Computed values

Cu2O(100) with 5.6 bridging OH per nm² (a model of copper's native oxide) versus amorphous Si3N4 with 4.3 NH2 and 4.3 NH per nm², initial uptake of MoF6 with no inhibitor, precursor at 10 Pa by transition-state theory on rev-vdW-DF2//r²SCAN+rVV10 (no better than guessing on published processes) (remark: this method missed its lab check on sticking probabilities; first steps on ideal surfaces, not a film's selectivity; one patch of a glass that a learned potential made; the slab has a lower form; this approach missed its lab check on selectivity) → log10 of the uptake rate on oxidised Cu over that on Si3N4 at 250 °C 2.2, log10 of the uptake rate on oxidised Cu over that on Si3N4 at 400 °C 2.7, log10 of the uptake rate on oxidised Cu over that on Si3N4 at 550 °C 2.8